According to r2SCAN, interstitial N in the coincidence interface between Ta-terminated WC-type TaN(0001) and Si-terminated CoSi2(111) (most favourable interstitial site, a single solute atom per 0.86 nm², 7:12 in-plane cell ratio, misoriented by 10.9°, TaN strained -2.2%/-2.2%) (remark: not checked against measurements; an idealized interface, with no sites tried inside the TaN) has a ΔE for moving the solute from an interstitial site in bulk CoSi2 to the segregation site (negative = downhill) of -2.54 eV. According to HSE06 on r2SCAN geometries, an In atom (neighbours O at 2.05, 2.14, 2.16 and 2.25 Å; nearest metal In at 3.38 Å; 1.98 Å from the defect) at an O vacancy (charge +1; the missing O was bonded to 2 In and 1 Ga; nearest metals In at 1.9 Å, In at 2.0 Å, Ga at 2.8 Å, In at 3.2 Å and In at 4.0 Å) in amorphous mixed oxide of indium, gallium and zinc in the atomic proportions 4:1:1 (remark: a learned potential made the glass; it may ionize in a larger cell; this form is never the stable one in HSE06) has a site-projected s spin magnetisation (PAW sphere) of 0.059 electrons, a p spin population ρp inside the atom's PAW sphere of 0.046 electrons and a d-projected spin population within the atomic PAW sphere of 0.008 electrons. At the r2SCAN level, hafnium diffusing interstitially in diamond-cubic germanium in Fd-3m (path: the lowest for long-range travel, charge +2) shows a migration barrier of 1.51 eV. At the optB88-vdW//r2SCAN+rVV10 level, bis(ethylcyclopentadienyl)ruthenium adsorbed on a full inhibitor layer of 1,2,4-triazole (bound by triazole + NH2* → C2H2N3* + NH3; 3.4 per nm²) on a-Si3N4 with an areal density of 4.3 per nm² for NH2 and 4.3 per nm² for NH (in-plane cell area 1.16 nm²) (remark: not checked against measurements; one patch of a glass that a learned potential made; the slab has a lower form) shows a non-dissociative adsorption energy (negative if bound) of -1.09 eV. At the r2SCAN level, an In atom (neighbours O at 2.00, 2.05, 2.09 and 2.21 Å; nearest metal Zn at 2.96 Å; 2.36 Å from the defect) at an O vacancy (charge +2; the missing O was bonded to 3 In and 1 Zn; nearest metals In at 2.2 Å, Zn at 2.3 Å, In at 2.4 Å, In at 2.6 Å and Ga at 3.1 Å) in amorphous form of InGaZnO4 (remark: not checked against measurements; a learned potential made the glass; without the cell's charged background, about 0.2 eV higher per unit of positive charge; with the core hole its sign may differ) shows an initial-state In 1s core-level binding energy shift relative to the In average in the defect-free film of 0.78 eV and an initial-state ΔBE(In 1s) vs. the same atom without the defect of 0.96 eV. According to r2SCAN+rVV10, AlN, layered hexagonal, buckling suppressed by constraint, cation-site dopants Mg (16.7%) and Ta (8.33%) (epitaxial constraint: wurtzite-phase (0001), biaxial strain -3%, single quasirandom configuration, Al36Mg8Ta4N48) has a Q_Bader(Al), mean of 2.52 e, a Q_Bader(Mg), mean of 1.69 e, a Q_Bader(Ta), mean of 2.51 e and a Q_Bader(N), mean of -2.38 e. At the r2SCAN+rVV10 level, one Ta atom on free-standing monolayer 1H-WS2 with two neighbouring S vacancies in the upper face (where it lands from below) (remark: this method missed its lab check) shows an out-of-plane position relative to the sheet center plane of -2.26 Å. According to r2SCAN+rVV10//rev-vdW-DF2, cyclo[C(CH2CH3)CH2CH2CH2CH2]* → cyclo[C(CH2CH3)CH2CH2CH2CH]* + H* on Al/Ni-terminated NiAl(110) (remark: not checked against measurements) has an energy change of the surface reaction, each species adsorbed on its own of -0.53 eV.